Ag(111)/single-layer PtTe2 / r2SCAN+rVV10 / vacuum level shift on adding the 2D layer -0.026 eV
Ru(11-20)/single-layer phosphorene / r2SCAN+rVV10 (remark: the sheet didn't stay whole) / vacuum level shift on adding the 2D layer 0.010 eV
Ag(110)/single-layer GaS / r2SCAN+rVV10 / vacuum level shift on adding the 2D layer -0.230 eV
1T-TaSe2/single-layer phosphorene / r2SCAN+rVV10 / vacuum level shift on adding the 2D layer -0.044 eV
monolayer h-BN on 1T-TaS2 / r2SCAN+rVV10 / vacuum level shift on adding the 2D layer -0.160 eV
Pd(110)/single-layer PtS2 / r2SCAN+rVV10 / vacuum level shift on adding the 2D layer 0.527 eV